DFT results

Within DFT (r2SCAN), CuIn3La3Rh2 [P-62m] is found to have an ε_2^inter(3 eV) of 14 and an ε_2^inter(5 eV) of 7.7.